{"compound": "low-density a-InGaZnO4 model with ρ = 4.75 g·cm⁻³", "system": "Ga atom (bonded to 4 O; 2.05 Å from the defect) at an O vacancy (charge 0; the missing O was bonded to 2 Ga and 1 Zn; nearest metals Ga at 2.1 Å, Ga at 2.4 Å, Zn at 2.6 Å, In at 3.6 Å and In at 3.6 Å)", "method": "r2SCAN", "remark": "such values missed their lab check; a learned potential made the glass", "nuclear quadrupole coupling constant C_Q of ⁷¹Ga [MHz]": -16.5, "quadrupolar asymmetry parameter η_Q": 0.73}
{"compound": "non-crystalline Ga2O3", "system": "Ga atom (bonded to 4 O at 1.78 to 1.87 Å), quenched structure 4, no defects", "method": "HSE06 on r²SCAN geometries", "remark": "such values missed their lab check; a learned potential made the glass", "nuclear quadrupole coupling constant C_Q of ⁷¹Ga [MHz]": -20.1}